Within r2SCAN+D3(BJ), Sn₃SeS₅ in P3m1, trigonal (remark: without LO-TO splitting) is found to have a top optical phonon of 357 cm⁻¹.
Ge3In2S6 in R3m (on the lattice of Ge3Bi2S6) was studied in rVV10 (remark: without LO-TO splitting), where its top optical phonon equals 283 cm⁻¹.
VPt in Pm3̄m, cubic (at the lattice parameters of VRu) was studied in PET-OMat-S (machine-learned potential) (remark: without LO-TO splitting), where its top optical phonon equals 169 cm⁻¹.
K₂Li₄LaAcAs₄ in C2/m, monoclinic ((001)-plane biaxial strain: +1%) was studied in r2SCAN (remark: without LO-TO splitting), where its top optical phonon equals 382 cm⁻¹.
Au3Sn2In in P-6m2 was studied in PBEsol (remark: without LO-TO splitting), where its top optical phonon equals 150 cm⁻¹.
Within r2SCAN, AlHfBi in P4/nmm (on the lattice of MgHfBi) (remark: without LO-TO splitting) is found to have a top optical phonon of 238 cm⁻¹.
Sc6TeS12 in R-3 was studied in SevenNet-0 (machine-learned potential) (remark: without LO-TO splitting), where its top optical phonon equals 343 cm⁻¹.
Li₂NaTaS₄ in P4̄2m, tetragonal (+4.5% (001) biaxial strain, out-of-plane dimension fixed) was studied in PBEsol (remark: without LO-TO splitting), where its top optical phonon equals 434 cm⁻¹.
Within HSE06, ScSnTe in P4/nmm (remark: doubtful: the cell may not be fully relaxed; without LO-TO splitting) is found to have a top optical phonon of 199 cm⁻¹.
Within PBEsol, GaSiO₃ in P3̄1m, trigonal (remark: without LO-TO splitting) is found to have a top optical phonon of 797 cm⁻¹.
Within r2SCAN, Al₆WO₁₂ in R3̄, rhombohedral (at 2 GPa) (remark: without LO-TO splitting) is found to have a top optical phonon of 908 cm⁻¹.
Within r2SCAN, Sr₂CdO₃ in I4/mmm, tetragonal (remark: without LO-TO splitting) is found to have a top optical phonon of 486 cm⁻¹.